DFT results

crystal; space group; theory; calculated bandgap [eV]
Mg2CaHgO4; R3m; LDA; 1.2